Computed values

titanium carbosilicide MAX phase; r2SCAN+D4; ΔH_f -0.95 eV atom⁻¹
Sn2P2S6 (space group Pc); vdW-DF-cx; ΔH_f -0.40 eV atom⁻¹
natalyite (VNaSi2O6); vdW-DF3-opt2; ΔH_f -2.69 eV atom⁻¹
zirconium dodecaboride (space group Fm-3m); vdW-DF-cx; ΔH_f -0.24 eV atom⁻¹
cesium hexaiodotellurate(IV) (space group Fm-3m); optB86b-vdW; ΔH_f -0.86 eV atom⁻¹
diiron arsenide (space group P4/nmm); RPBE; ΔH_f -0.01 eV atom⁻¹
disodium peroxide (space group P-62m); r2SCAN+D4; ΔH_f -1.22 eV atom⁻¹ [observed: formation enthalpy = -510.9 kJ/mol (298 K)]
cubic Y2O3 (space group Ia-3); vdW-DF-cx; ΔH_f -3.72 eV atom⁻¹ [observed: formation enthalpy = -1905.3 kJ/mol (298 K)]